PBEsol+U+SOC run on U3O8 (space group Cmcm) (remark: doubtful: it includes the strain energy of another functional's geometry) finished: ΔE relative to Cmmm = -8.55 meV atom⁻¹
optB88-vdW run on NbSi (space group Amm2) (remark: doubtful: it includes the strain energy of another functional's geometry) finished: ΔE relative to Cmmm = -18.23 meV atom⁻¹